DFT results

Calculations on Pb4SrTe5 (R-3m) with r2SCAN meta-GGA yield a hole effective mass mh* harmonically averaged over directions of 0.194 mₑ.
With HSE06+D3(BJ), we obtain for C9H7Bi3 (P-1) a density of states within about 0.4 eV of the Fermi energy of 0.122 states/eV per atom.
Calculations on TaNbRu2Co2 (Imm2) with OFR2 yield a density of states within about 0.2 eV of the Fermi energy of 1.360 states/eV per atom.
With r2SCAN+D3(BJ), we obtain for V2Sn3S10 (C2/m) a formation energy from the elements of -0.7 eV/atom.
Calculations on Ga4AlBN6 (P3m1) with HSE06 hybrid DFT yield an effective mass of electrons of 0.26 mₑ.
With r2SCAN meta-GGA, we obtain for PbCd2SnS4 (Pmmm) a formation energy from the elements of -0.6 eV/atom.
With PBEsol+D3, we obtain for BaSrTl2I6 (R3) (remark: doubtful: it relaxed to a cell whose proportions differ from the given one's by over 8%) a hole effective mass mh* harmonically averaged over directions of 1.244 mₑ.
With r2SCANh, we obtain for LiH3O2 (C2/m) ((001) biaxial strain, ε∥ = +1.5%, ε⊥ = 0) a calculated smallest valence-to-conduction band gap at the same k-point of 6.572 eV.
Calculations on Cu5CoAl4 (P4/mmm) with PBEsol+DMFT yield a maximum long-time d-shell magnetic moment in the paramagnetic phase of 0.675 Bohr magnetons, a largest instantaneous d-shell magnetic moment of 1.491 Bohr magnetons and a quasiparticle mass renormalisation of 1.621.
Calculations on RuPd2NiSi4 (Pm) (-0.5% uniaxial strain along [010]) with r2SCAN meta-GGA yield a cell volume per atom of 14 A^3/atom.
With r2SCAN+D3(BJ), we obtain for C2H8Cl2N4S2Zn (P-1) (remark: doubtful) an effective mass of electrons of 4.32 mₑ.
With DFT (PBEsol), we obtain for CrRh3 (Pm-3m) (-2% isotropic strain within the (001) plane) an orbital contribution to the magnetic moment of the most magnetic element of -0.002 Bohr magnetons, a total energy per atom referenced to zero strain of 16.76 meV/atom and an average in-plane stress (σxx + σyy)/2 (tensile > 0) of -10.71 GPa.